Computed values

DFT-r2SCAN gives BiGa2BO6 [#15] an average volume per atom of 12.1 Å³/atom.
r2SCAN+rVV10 gives K2MgThTe4 [P2/m] an average volume per atom of 35.1 Å³/atom.
DFT-r2SCAN gives Ba5Sr2MgZn2 [#127] an average volume per atom of 47.4 Å³/atom.
DFT-r2SCAN predicts that MoMn4Ga [#216] has an average volume per atom of 12.9 Å³/atom.
DFT-r2SCAN gives Mg2Ir2Zn [P4/mbm] an average volume per atom of 16.5 Å³/atom.
DFT-r2SCAN predicts that Sr2Rh4PdSb3 [P-4m2] has an average volume per atom of 21.2 Å³/atom.
r2SCAN+rVV10 gives C14H18I2N2P2 [#4] an average volume per atom of 11.3 Å³/atom.
DFT-r2SCAN gives NaVIO6 [#149] an average volume per atom of 12.8 Å³/atom.